Computed values

With HSE06 on r2SCAN geometries, we obtain for an O atom (bonded to 1 Ga and 2 Zn at 1.86 to 1.96 Å) in a-InGaZnO4 (defect-free, quenched sample 4) (remark: such values missed their lab check; a learned potential made the glass) a quadrupole coupling C_Q of ¹⁷O of 5.68 MHz.